Relaxed structures from a DFT study of a Si vacancy near the interface of SiO2 on Si(111)

They can include metastable forms and reference structures, such as a clean host or a free molecule. Learned potentials proposed many of the starting structures, and made any amorphous part.

A periodic cell (H6O85Si181, charge -3, net moment 1 μB), relaxed in r2SCAN:
272
Lattice="11.5491 0 0 0 13.3358 0 -0.2515 0.7446 30.4363" pbc="T T T"
Si 9.518 3.62 0.568
Si 7.584 0.196 0.656
Si 11.413 0.277 0.708
Si 1.931 3.447 0.75
Si 0.01 6.893 0.739
Si 3.733 6.932 0.747
Si 9.562 10.25 0.684
Si 1.825 10.269 0.737
Si 5.583 10.324 0.715
Si 3.756 0.383 0.793
Si 5.644 3.591 0.825
Si 7.597 6.846 0.853
Si 7.622 2.456 1.399
Si 7.567 9.156 1.368
Si 1.825 12.515 1.45
Si 11.433 2.503 1.451
Si 1.876 5.713 1.497
Si 9.59 5.799 1.492
Si 3.725 9.146 1.544
Si 11.466 9.126 1.504
Si 5.649 12.516 1.52
Si 9.515 12.463 1.485
Si 5.638 5.811 1.586
Si 3.792 2.492 1.764
Si 7.623 2.463 3.795
Si 11.446 2.49 3.836
Si 7.593 9.142 3.776
Si 1.824 12.488 3.829
Si 9.524 12.471 3.843
Si 1.847 5.768 3.866
Si 5.663 5.812 3.922
Si 9.564 5.794 3.853
Si 3.741 9.135 3.894
Si 11.449 9.128 3.859
Si 5.667 12.485 3.877
Si 3.767 2.478 4.055
Si 9.532 1.359 4.623
Si 7.621 4.686 4.612
Si 1.814 7.999 4.649
Si 9.513 8.026 4.623
Si 7.601 11.348 4.616
Si 11.454 11.36 4.624
Si 1.801 1.353 4.673
Si 5.722 1.355 4.682
Si 3.756 4.711 4.739
Si 11.466 4.689 4.673
Si 5.686 8.044 4.654
Si 3.738 11.368 4.652
Si 1.812 1.352 7.032
Si 5.708 1.351 7.028
Si 9.533 1.365 6.991
Si 7.623 4.696 6.976
Si 11.455 4.697 7.028
Si 1.794 7.993 7.018
Si 5.693 8.028 7.015
Si 9.524 8.012 7.003
Si 7.614 11.343 6.982
Si 3.747 11.356 7.016
Si 11.451 11.359 6.988
Si 3.756 4.704 7.068
Si 3.759 0.248 7.796
Si 7.625 0.223 7.78
Si 11.435 0.236 7.807
Si 1.824 3.58 7.813
Si 5.705 3.585 7.778
Si 9.529 3.584 7.792
Si 3.748 6.933 7.801
Si 7.607 6.905 7.819
Si 1.812 10.226 7.776
Si 9.536 10.237 7.791
Si 5.687 10.25 7.793
Si 11.422 6.898 7.878
Si 5.72 3.586 10.123
Si 9.515 3.631 10.144
Si 3.727 6.91 10.147
Si 1.798 10.211 10.134
Si 7.617 13.553 10.131
Si 3.763 0.248 10.164
Si 11.437 0.249 10.171
Si 1.821 3.588 10.164
Si 7.646 6.862 10.192
Si 5.707 10.233 10.155
Si 9.546 10.232 10.163
Si 11.322 6.833 10.276
Si 7.637 2.437 10.888
Si 3.783 2.505 10.896
Si 11.422 2.49 10.92
Si 5.658 5.807 10.917
Si 3.752 9.14 10.891
Si 1.82 12.441 10.894
Si 5.695 12.456 10.936
Si 1.801 5.813 10.957
Si 7.633 9.109 10.951
Si 11.437 9.085 10.99
Si 9.518 12.455 10.971
Si 9.408 5.709 11.294
Si 3.822 2.557 13.246
Si 7.684 2.568 13.23
Si 3.788 9.157 13.232
Si 1.834 12.472 13.241
Si -0.094 2.618 13.266
Si 1.837 5.796 13.319
Si 5.782 5.766 13.269
Si 7.743 9.094 13.32
Si 5.733 12.498 13.299
Si 9.515 12.502 13.348
Si 11.414 9.097 13.37
Si 7.98 4.896 13.643
Si 1.863 1.419 13.826
Si 5.735 8.034 13.917
Si 5.756 1.435 13.986
Si 11.293 4.909 13.958
Si 1.88 8.039 14.042
Si 3.784 11.376 14.017
Si 9.578 1.427 14.084
Si 9.577 7.761 14.086
Si -0.107 11.364 14.059
Si 3.804 4.762 14.155
Si 7.613 11.319 14.166
Si 7.791 4.738 16.045
Si 1.945 1.379 16.11
Si 5.731 8.055 16.238
Si 5.759 1.448 16.325
Si 0.023 4.74 16.299
Si 1.914 8.056 16.402
Si 3.77 11.374 16.369
Si 11.397 11.383 16.418
Si 9.625 1.451 16.483
Si 9.523 7.976 16.476
Si 3.819 4.745 16.594
Si 7.582 11.343 16.59
Si 5.901 3.703 17.04
Si 0.082 13.648 17.046
Si 3.832 13.629 17.004
Si 1.84 3.489 17.135
Si 7.516 6.816 17.099
Si 1.794 10.299 17.09
Si 7.641 13.663 17.145
Si 9.647 3.741 17.179
Si -0.013 6.94 17.158
Si 3.89 7.061 17.282
Si 5.589 10.167 17.255
Si 9.522 10.169 17.297
H 3.788 13.668 18.486
O 0.544 0.475 18.648
O 1.567 3.014 18.733
O 6.252 3.907 18.668
O 6.972 6.496 18.669
O 1.674 10.339 18.736
O 7.448 0.531 18.788
O 9.742 3.948 18.845
O 4.168 7.442 18.908
O 5.282 9.86 18.887
O 9.577 9.989 18.968
Si 1.214 1.654 19.526
Si 0.203 6.84 19.473
Si 6.621 5.193 19.582
Si 4.567 8.731 19.83
H 1.244 5.865 19.881
O 10.298 6.297 20.061
O 0.634 8.298 20.128
Si 1.646 9.573 20.142
O 7.976 11.686 20.139
Si 8.044 13.295 20.149
Si 9.55 4.85 20.177
O 2.541 1.093 20.277
Si 8.924 10.4 20.375
O 9.56 13.795 20.36
O 7.959 4.944 20.46
O 3.176 9.204 20.523
O 5.357 5.363 20.619
O 0.155 1.934 20.722
O 5.556 8.486 21.129
O 8.021 9.252 21.074
O 1.151 10.647 21.246
Si 10.674 0.91 21.426
O 10.072 10.748 21.446
O 7.215 13.838 21.399
O 10.151 4.164 21.506
O 4.77 1.413 21.56
Si 3.169 1.471 21.699
O -0.105 12.922 21.938
Si 6.726 9.162 22.037
Si -0.089 11.307 22.014
O 2.715 2.965 22.149
Si 5.214 5.506 22.22
Si 6.043 0.892 22.389
O 1.408 6.782 22.574
O 6.312 10.628 22.6
O 10.059 1.788 22.656
O 6.647 6.095 22.664
O 3.96 6.43 22.721
Si 10.443 3.364 22.855
H 0.615 7.194 22.921
O 2.662 13.782 22.862
O 5.135 4.101 23.028
O 0.428 3.492 23.275
O 5.59 12.987 23.293
O 6.613 2.007 23.397
Si 1.994 3.404 23.536
O 7.095 8.41 23.453
Si 2.584 6.338 23.595
O 0.017 10.87 23.559
Si 6.049 11.571 23.877
Si 7.013 6.893 24.002
Si 5.983 3.285 24.129
O 9.668 4.016 24.106
O 2.497 4.81 24.093
Si 2.273 0.713 24.418
O 8.413 6.334 24.63
O 2.331 2.303 24.673
O 0.755 13.598 24.688
O 7.202 4.074 24.81
O 4.829 11.061 24.801
O 7.341 11.748 24.855
H 9.865 13.068 24.869
O 5.784 6.614 25.049
O 2.394 7.166 24.991
Si 0.726 10.591 24.966
O 2.309 10.884 24.955
Si 8.631 4.766 25.058
O 4.993 2.87 25.338
O 0.588 9.026 25.289
O 3.313 13.256 25.37
Si 3.556 11.669 25.591
Si 11.107 13.058 25.637
Si 1.484 7.941 26.083
O 0.022 11.55 26.063
Si 7.545 11.98 26.45
O 9.085 4.655 26.607
Si 5.723 6.258 26.636
O 7.529 13.549 26.828
Si 5.058 3.242 26.913
O 8.947 11.3 26.895
O 10.926 13.973 26.943
O 5.773 4.694 27.03
O 0.357 7.134 26.951
O 7.042 7 27.156
O 2.483 8.602 27.174
O 3.77 11.442 27.18
O 4.357 6.797 27.277
O 6.368 11.268 27.267
O 3.602 3.299 27.581
O 5.886 2.101 27.688
O 8.446 2.433 27.804
O 10.908 3.15 27.802
O 10.633 9.371 27.786
O 1.54 1.762 27.924
Si 9.398 3.72 27.898
Si 7.283 1.349 27.958
Si 3.763 8.088 28.029
O 4.908 9.221 28.009
Si 5.025 10.831 28.014
Si -0.059 1.656 28.054
O 9.475 7.046 28.071
Si 10.915 7.783 28.073
Si 9.308 10.266 28.089
O 8.066 9.226 28.209
Si 7.973 7.615 28.29
Si 2.666 2.623 28.706
O 9.2 4.449 29.33
O 7.287 0.726 29.44
O 11.051 1.073 29.489
O 0.011 7.606 29.532
O 3.366 7.703 29.528
O 9.449 11.089 29.463
O 5.062 11.339 29.53
O 3.495 1.564 29.617
O 1.963 3.806 29.579
O 7.278 7.224 29.673
H 1.589 10.967 29.678
H 5.223 4.352 29.777

A periodic cell (H6O85Si181, charge -3, net moment 1 μB), relaxed in r2SCAN:
272
Lattice="11.5491 0 0 0 13.3358 0 -0.2515 0.7446 30.4363" pbc="T T T"
Si 9.506 3.614 0.573
Si 7.567 0.186 0.659
Si 11.397 0.269 0.711
Si 1.919 3.439 0.748
Si -0.001 6.886 0.738
Si 3.72 6.927 0.743
Si 9.546 10.239 0.693
Si 1.807 10.262 0.741
Si 5.564 10.313 0.731
Si 3.741 0.375 0.795
Si 5.63 3.583 0.824
Si 7.587 6.841 0.853
Si 7.608 2.447 1.398
Si 11.422 2.496 1.449
Si 7.551 9.148 1.377
Si 1.866 5.705 1.492
Si 9.579 5.794 1.492
Si 11.452 9.116 1.508
Si 1.809 12.509 1.45
Si 5.633 12.508 1.524
Si 9.5 12.454 1.485
Si 5.625 5.804 1.579
Si 3.702 9.136 1.555
Si 3.779 2.484 1.765
Si 7.608 2.454 3.793
Si 11.434 2.481 3.833
Si 7.573 9.136 3.782
Si 1.807 12.482 3.828
Si 9.507 12.461 3.842
Si 1.837 5.759 3.862
Si 5.648 5.807 3.917
Si 9.552 5.789 3.851
Si 3.713 9.125 3.906
Si 11.433 9.119 3.863
Si 5.648 12.479 3.88
Si 3.753 2.472 4.056
Si 9.522 1.349 4.614
Si 7.608 4.679 4.6
Si 5.665 8.037 4.647
Si 9.499 8.019 4.62
Si 7.584 11.343 4.616
Si 11.439 11.352 4.62
Si 1.789 1.345 4.669
Si 5.709 1.348 4.681
Si 3.747 4.704 4.734
Si 11.458 4.683 4.659
Si 1.788 7.982 4.665
Si 3.719 11.361 4.652
Si 1.8 1.343 7.028
Si 5.695 1.344 7.028
Si 9.522 1.349 6.978
Si 7.61 4.688 6.963
Si 11.452 4.685 7.012
Si 1.766 7.977 7.039
Si 5.663 8.03 7.006
Si 9.506 8.009 6.998
Si 3.724 11.349 7.016
Si 7.595 11.34 6.981
Si 11.433 11.35 6.984
Si 3.749 4.698 7.063
Si 3.746 0.24 7.797
Si 7.614 0.22 7.781
Si 11.426 0.226 7.802
Si 1.82 3.572 7.804
Si 5.698 3.579 7.775
Si 9.526 3.573 7.755
Si 3.731 6.924 7.805
Si 7.583 6.906 7.783
Si 1.789 10.215 7.778
Si 5.666 10.25 7.788
Si 9.517 10.233 7.787
Si 11.383 6.871 7.891
Si 5.728 3.588 10.121
Si 9.525 3.583 10.1
Si 7.588 6.885 10.146
Si 1.774 10.197 10.137
Si 5.681 10.242 10.149
Si 7.614 13.558 10.134
Si 1.829 3.58 10.153
Si 3.712 6.908 10.152
Si 9.522 10.232 10.159
Si 3.754 13.579 10.165
Si 11.433 13.575 10.165
Si 11.311 6.813 10.31
Si 7.647 2.442 10.896
Si 3.792 2.504 10.892
Si 11.44 2.478 10.92
Si 5.645 5.81 10.921
Si 3.731 9.14 10.893
Si 7.603 9.122 10.945
Si 1.811 12.426 10.898
Si 5.693 12.464 10.936
Si 1.799 5.794 10.971
Si 11.4 9.071 10.993
Si 9.512 12.454 10.972
Si 9.33 5.671 11.176
Si 3.87 2.56 13.24
Si 7.824 2.751 13.218
Si 3.734 9.176 13.234
Si 1.818 12.414 13.246
Si -0.011 2.551 13.27
Si 1.887 5.769 13.33
Si 5.925 5.818 13.259
Si 7.639 9.173 13.316
Si 9.518 12.516 13.348
Si 5.749 12.572 13.298
Si 11.315 8.988 13.366
Si 8.342 5.284 13.597
Si 1.925 1.366 13.825
Si 5.867 1.542 13.949
Si 5.671 8.064 13.915
Si 11.386 4.788 14.001
Si 1.836 8.022 14.039
Si 3.8 11.399 14.019
Si 9.616 1.444 14.079
Si 3.902 4.78 14.136
Si 9.336 7.732 14.129
Si 11.398 11.294 14.06
Si 7.601 11.381 14.172
Si 7.894 4.821 16.02
Si 1.976 1.39 16.109
Si 5.734 8.074 16.237
Si 5.804 1.487 16.286
Si 0.079 4.725 16.338
Si 1.916 8.069 16.398
Si 3.783 11.401 16.373
Si 11.405 11.396 16.416
Si 9.651 1.474 16.482
Si 9.505 7.989 16.504
Si 3.868 4.764 16.576
Si 7.586 11.371 16.598
Si 5.968 3.745 16.982
Si 0.105 13.666 17.036
Si 3.876 13.664 16.99
Si 7.516 6.849 17.138
Si -0.01 6.948 17.143
Si 1.806 10.316 17.087
Si 7.662 13.693 17.144
Si 1.901 3.491 17.152
Si 9.685 3.76 17.201
Si 3.898 7.075 17.278
Si 5.595 10.184 17.257
Si 9.53 10.196 17.295
H 3.865 13.725 18.473
O 0.567 0.472 18.639
O 6.335 3.949 18.607
O 1.653 2.988 18.745
O 6.959 6.55 18.703
O 1.688 10.354 18.733
O 7.452 0.555 18.786
O 9.785 3.946 18.869
O 4.162 7.454 18.907
O 5.291 9.868 18.888
O 9.581 9.981 18.961
Si 1.246 1.637 19.53
Si 0.217 6.856 19.459
Si 6.645 5.211 19.575
H 1.267 5.88 19.845
Si 4.573 8.74 19.829
O 10.322 6.309 20.065
O 0.65 8.31 20.116
Si 1.658 9.587 20.139
O 7.99 11.694 20.108
Si 8.051 13.303 20.141
Si 9.577 4.862 20.189
O 2.546 1.043 20.301
Si 8.93 10.406 20.367
O 9.565 13.807 20.352
O 7.983 4.965 20.452
O 3.187 9.22 20.525
O 5.372 5.33 20.608
O 0.168 1.941 20.705
O 5.562 8.486 21.125
O 8.024 9.266 21.073
O 1.158 10.658 21.243
Si 10.684 0.921 21.414
O 10.079 10.76 21.433
O 7.219 13.815 21.402
O 10.166 4.187 21.527
O 4.776 1.397 21.57
Si 3.175 1.443 21.716
O -0.098 12.932 21.929
Si 6.73 9.163 22.037
Si -0.084 11.318 22.009
O 2.713 2.939 22.155
Si 5.218 5.489 22.21
Si 6.053 0.88 22.396
O 10.069 1.796 22.645
O 1.411 6.758 22.559
O 6.31 10.624 22.608
O 6.645 6.087 22.658
O 3.96 6.415 22.702
Si 10.451 3.368 22.866
H 0.607 7.147 22.908
O 2.675 13.761 22.886
O 5.138 4.087 23.023
O 0.435 3.491 23.289
O 5.598 12.985 23.311
O 6.629 2.004 23.392
O 7.1 8.401 23.447
Si 2.002 3.391 23.543
Si 2.587 6.324 23.584
O 0.018 10.878 23.553
Si 6.048 11.563 23.89
Si 7.011 6.884 23.997
Si 5.986 3.274 24.127
O 9.67 4.005 24.12
O 2.514 4.798 24.091
Si 2.274 0.703 24.436
O 8.411 6.326 24.626
O 2.335 2.294 24.683
O 0.752 13.597 24.696
O 7.198 4.071 24.809
O 4.824 11.056 24.81
O 7.338 11.732 24.869
H 9.861 13.064 24.864
O 5.781 6.61 25.044
O 2.388 7.159 24.975
Si 0.722 10.589 24.962
O 2.305 10.884 24.956
Si 8.628 4.76 25.063
O 4.994 2.85 25.331
O 0.586 9.022 25.276
O 3.308 13.25 25.396
Si 3.551 11.661 25.603
Si 11.099 13.052 25.638
Si 1.482 7.937 26.071
O 0.013 11.543 26.059
Si 7.54 11.978 26.462
O 9.074 4.65 26.612
Si 5.716 6.246 26.631
O 7.524 13.55 26.827
Si 5.045 3.227 26.907
O 0.357 7.134 26.946
O 8.944 11.303 26.906
O 10.912 13.964 26.945
O 5.757 4.681 27.018
O 7.039 6.974 27.157
O 2.486 8.597 27.159
O 3.762 11.426 27.191
O 4.352 6.787 27.274
O 6.362 11.277 27.288
O 3.587 3.283 27.572
O 5.872 2.091 27.688
O 8.43 2.432 27.816
O 10.894 3.142 27.805
O 10.628 9.366 27.784
O 1.525 1.753 27.925
Si 9.386 3.716 27.905
Si 7.27 1.343 27.962
Si 3.761 8.082 28.022
O 4.913 9.209 27.999
Si 5.019 10.819 28.024
Si -0.074 1.647 28.057
O 9.473 7.04 28.065
Si 10.912 7.779 28.07
Si 9.3 10.256 28.09
O 8.058 9.214 28.188
Si 7.969 7.604 28.285
Si 2.654 2.613 28.704
O 9.191 4.449 29.334
O 7.27 14.05 29.442
O 11.035 1.064 29.491
O 0.003 7.602 29.53
O 3.355 7.71 29.522
O 9.434 11.067 29.471
O 5.041 11.313 29.544
O 3.482 1.556 29.617
O 1.955 3.8 29.576
O 7.277 7.224 29.671
H 1.573 10.958 29.682
H 5.207 4.342 29.777

A periodic cell (H6O85Si181, charge -2), relaxed in r2SCAN:
272
Lattice="11.5491 0 0 0 13.3358 0 -0.2515 0.7446 30.4363" pbc="T T T"
Si 9.537 3.62 0.564
Si 7.597 0.203 0.658
Si 11.426 0.279 0.702
Si 1.951 3.45 0.75
Si 0.019 6.891 0.743
Si 5.582 10.318 0.716
Si 9.572 10.253 0.696
Si 3.773 0.386 0.787
Si 5.668 3.597 0.837
Si 3.748 6.931 0.757
Si 1.845 10.257 0.766
Si 7.611 6.843 0.862
Si 7.643 2.463 1.419
Si 7.576 9.156 1.377
Si 1.838 12.516 1.444
Si 11.45 2.506 1.459
Si 1.886 5.715 1.511
Si 9.602 5.796 1.51
Si 11.473 9.122 1.521
Si 5.663 12.515 1.517
Si 9.527 12.473 1.496
Si 5.654 5.813 1.611
Si 3.741 9.134 1.59
Si 3.81 2.494 1.767
Si 7.642 2.477 3.822
Si 7.61 9.141 3.794
Si 1.835 12.493 3.825
Si 11.458 2.499 3.852
Si 1.853 5.767 3.889
Si 9.577 5.794 3.875
Si 3.761 9.121 3.949
Si 11.456 9.123 3.88
Si 5.682 12.49 3.876
Si 9.535 12.492 3.862
Si 5.684 5.813 3.952
Si 3.781 2.482 4.058
Si 7.612 11.355 4.625
Si 11.461 11.365 4.627
Si 1.812 1.359 4.681
Si 5.734 1.361 4.695
Si 9.545 1.383 4.674
Si 7.639 4.696 4.67
Si 11.47 4.694 4.718
Si 1.811 7.995 4.699
Si 5.721 8.038 4.715
Si 9.521 8.021 4.667
Si 3.748 11.376 4.653
Si 3.767 4.713 4.757
Si 1.82 1.361 7.041
Si 5.721 1.361 7.041
Si 7.655 4.712 7.05
Si 3.758 11.368 7.011
Si 7.627 11.354 6.988
Si 11.458 11.364 6.987
Si 9.544 1.415 7.058
Si 3.771 4.707 7.085
Si 11.451 4.706 7.085
Si 1.787 7.987 7.075
Si 5.751 8.017 7.09
Si 9.533 8.004 7.061
Si 7.638 0.233 7.791
Si 11.443 0.239 7.807
Si 3.768 0.259 7.805
Si 1.833 3.588 7.83
Si 5.72 3.594 7.802
Si 3.769 6.941 7.805
Si 1.825 10.241 7.77
Si 9.545 10.245 7.801
Si 5.694 10.265 7.791
Si 9.542 3.63 7.952
Si 7.665 6.89 7.985
Si 11.407 6.89 7.986
Si 5.74 3.6 10.145
Si 3.769 6.925 10.136
Si 1.826 10.244 10.118
Si 5.698 10.269 10.141
Si 7.625 13.566 10.136
Si 3.77 0.275 10.171
Si 1.828 3.599 10.176
Si 9.551 10.245 10.167
Si 11.449 13.577 10.16
Si 9.54 3.762 10.36
Si 7.761 6.841 10.427
Si 11.326 6.844 10.43
Si 7.665 2.446 10.888
Si 3.792 2.527 10.902
Si 11.426 2.47 10.898
Si 1.849 5.84 10.934
Si 5.682 5.826 10.923
Si 7.609 9.149 10.93
Si 3.76 9.153 10.878
Si 1.835 12.457 10.894
Si 5.697 12.481 10.936
Si -0.073 9.132 10.965
Si 9.524 12.464 10.969
Si 9.526 5.814 12.059
Si -0.06 2.504 13.231
Si 7.643 2.483 13.223
Si 3.813 2.551 13.25
Si 3.764 9.147 13.217
Si 1.833 12.448 13.239
Si 1.871 5.802 13.279
Si 5.688 5.776 13.267
Si 7.661 9.194 13.277
Si 11.433 9.153 13.324
Si 5.702 12.498 13.299
Si 9.503 12.505 13.344
Si 7.79 4.785 13.647
Si 11.346 4.798 13.746
Si 1.889 1.371 13.847
Si 9.515 7.865 13.848
Si 5.71 8.045 13.913
Si 5.714 1.411 14.013
Si 1.854 8.037 14.033
Si 3.771 11.354 14.015
Si 9.569 1.415 14.091
Si 11.428 11.383 14.073
Si 3.763 4.741 14.187
Si 7.584 11.37 14.183
Si 7.743 4.724 16.028
Si 1.933 1.35 16.127
Si -0.058 4.754 16.156
Si 5.696 8.058 16.228
Si 5.727 1.432 16.349
Si 9.491 7.939 16.305
Si 1.888 8.054 16.391
Si 3.751 11.362 16.362
Si 11.372 11.376 16.429
Si 9.603 1.44 16.485
Si 3.769 4.741 16.616
Si 7.555 11.352 16.599
Si 5.851 3.693 17.037
Si 7.489 6.814 17.046
Si 3.812 13.603 17.033
Si 1.765 3.49 17.074
Si 9.617 3.736 17.134
Si -0.063 6.933 17.072
Si 1.776 10.296 17.085
Si 0.056 13.639 17.058
Si 9.484 10.125 17.227
Si 7.617 13.666 17.167
Si 3.864 7.059 17.281
Si 5.569 10.165 17.256
H 3.778 13.606 18.514
O 6.255 3.926 18.643
O 7.001 6.502 18.633
O 0.518 0.481 18.654
O 1.417 3.057 18.669
O 1.686 10.359 18.729
O 7.427 0.55 18.805
O 9.747 3.982 18.787
O 4.174 7.434 18.898
O 9.511 9.843 18.886
O 5.272 9.856 18.885
Si 0.18 6.847 19.402
Si 1.171 1.692 19.506
Si 6.63 5.21 19.561
H 1.249 5.882 19.759
Si 4.564 8.723 19.83
O 10.304 6.296 20.04
O 8.036 11.663 20.026
Si 9.557 4.849 20.148
O 0.624 8.301 20.05
Si 1.645 9.568 20.123
Si 8.037 13.269 20.145
O 2.548 1.2 20.213
Si 8.927 10.346 20.303
O 7.967 4.945 20.432
O 9.528 13.827 20.38
O 3.166 9.179 20.51
O 5.374 5.386 20.603
O 0.146 1.926 20.735
O 5.55 8.49 21.129
O 8.007 9.254 21.062
O 1.167 10.633 21.242
O 10.106 10.698 21.336
Si 10.66 0.905 21.442
O 7.177 13.699 21.417
O 4.766 1.382 21.536
O 10.152 4.141 21.465
Si 3.166 1.5 21.662
O -0.142 12.894 21.926
Si 6.72 9.173 22.036
Si -0.099 11.279 21.984
O 2.745 2.994 22.14
Si 5.228 5.513 22.209
Si 6.023 0.853 22.387
O 1.426 6.767 22.55
O 6.309 10.643 22.594
O 10.074 1.795 22.677
O 6.658 6.107 22.658
O 3.97 6.429 22.715
Si 10.457 3.377 22.837
O 2.62 13.801 22.801
H 0.6 7.11 22.896
O 5.159 4.101 23.004
O 0.447 3.522 23.235
O 5.547 12.987 23.334
O 6.618 1.995 23.352
Si 2.008 3.413 23.524
O 7.092 8.423 23.452
O -0.021 10.831 23.529
Si 2.592 6.335 23.589
Si 6.028 11.563 23.888
Si 7.013 6.904 24.001
Si 6.002 3.273 24.101
O 9.694 4.058 24.079
O 2.516 4.81 24.103
Si 2.251 0.703 24.37
O 2.322 2.291 24.646
O 8.407 6.342 24.637
O 0.734 13.59 24.648
O 7.226 4.053 24.783
O 4.809 11.028 24.8
Si 0.697 10.575 24.941
O 2.281 10.867 24.932
O 7.318 11.74 24.869
H 9.84 13.091 24.876
Si 8.642 4.771 25.044
O 5.783 6.624 25.047
O 2.383 7.17 24.98
O 5.012 2.861 25.314
O 0.564 9.015 25.292
O 3.289 13.235 25.316
Si 3.53 11.652 25.569
Si 11.097 13.061 25.619
O -0.005 11.545 26.029
Si 1.471 7.935 26.079
Si 7.533 11.978 26.461
O 9.093 4.649 26.595
Si 5.72 6.26 26.632
O 7.541 13.549 26.833
Si 5.069 3.239 26.888
O 8.931 11.29 26.909
O 10.954 13.967 26.938
O 5.782 4.693 27.006
O 0.348 7.126 26.953
O 7.031 7.006 27.168
O 2.469 8.586 27.18
O 3.746 11.447 27.165
O 4.353 6.787 27.282
O 6.35 11.29 27.293
O 3.615 3.297 27.566
O 5.898 2.106 27.675
O 8.46 2.433 27.81
O 10.922 3.149 27.792
O 10.627 9.367 27.799
O 1.554 1.763 27.936
Si 9.412 3.721 27.89
Si 7.292 1.354 27.954
Si -0.046 1.656 28.048
Si 3.758 8.083 28.026
O 4.895 9.224 27.987
Si 4.997 10.834 28.008
O 9.469 7.043 28.078
Si 10.91 7.778 28.076
Si 9.303 10.263 28.103
O 8.06 9.224 28.244
Si 7.968 7.611 28.301
Si 2.686 2.628 28.7
O 9.222 4.447 29.33
O 7.291 0.741 29.445
O 11.057 1.081 29.487
O 0.007 7.599 29.537
O 3.385 7.715 29.541
O 9.458 11.09 29.477
O 5.017 11.314 29.538
O 3.521 1.575 29.616
O 1.988 3.812 29.582
O 7.284 7.208 29.689
H 1.628 10.928 29.709
H 5.258 4.362 29.789
